Simulation summary

dried non-crystalline SiO2 with strained, surface-exposed Si and free OH at an areal density of 1.4 nm⁻², reacted TaCl5 (inserted into a surface Si-O bond), coverage 0.69 per nm² / r²SCAN on r²SCAN+rVV10 geometries (remark: one small patch, and a learned potential made the glass; the surface is metastable, as it has a lower form; other products may be lower) / vacuum level (VL) shift due to the adsorbate, referenced to the adsorbate-free surface: 0.48 eV